DFT results

Compound  Space group  Case  Functional  Remark  Calculated band gap [eV]
NaTlZn₂F₆  Pmm2, no. 25  at p = 5 GPa  WC  -  3.82
GaAl₅As₆  Pmm2, no. 25  -1.5% biaxial strain parallel to (001)  HSE06@PBE  -  2.01
ZnTiCl₆  R3̄, no. 148  -  PBEsol0  -  3.62
Pb₂TiSnO₆  Fm3̄m, no. 225  uniaxial [110] strain of +2%  HSEsol  doubtful: the step to a band edge, which was taken from another method's bands, may not hold here  4.03
B2 LuIr  Pm3̄m, no. 221  +1% biaxial strain parallel to (001)  MS2  -  0.00
V4AlC3 MAX phase  P63/mmc  +1.5% biaxial strain in the (0001) plane  DFT-PBEsol  -  0.00
SbTaCl₈  P2, no. 3  -  PBE+D3(BJ)  -  2.01
ZnAl₂CGe  P3m1, no. 156  at p = 8 GPa  rSCAN  -  0.00